InGaZnO₄ with an amorphous structure, Zn atom (bonded to 5 O; 3.25 Å from the defect) at interstitial H (charge -1; as H on metal; nearest metals Ga at 1.6 Å, In at 2.1 Å, In at 2.7 Å, Zn at 3.3 Å and In at 3.4 Å); r²SCAN (remark: such values missed their lab check; a learned potential made the glass; usually not the lowest form at this charge); ⁶⁷Zn quadrupole coupling C_Q (eQV_zz/h): 13.0 MHz; electric-field-gradient (EFG) asymmetry η: 0.88